Simulation summary

| crystal | symmetry | method | result |
|---|---|---|---|
| ordered TaW0.25Mo0.75 | No. 12 | MACE-MPA-0 (machine-learned potential) | shear sound speed (polycrystalline) 2.357 km s⁻¹; Debye temperature ΘD from the average sound velocity 307.9 K |
| tungsten dinitride | No. 166 | BEEF-vdW | C13 257.5 GPa; C33 400.6 GPa; C44 144.4 GPa; Poisson's ratio (Hill) 0.404; polycrystalline longitudinal sound velocity 5.737 km s⁻¹; shear sound speed (polycrystalline) 2.308 km s⁻¹ |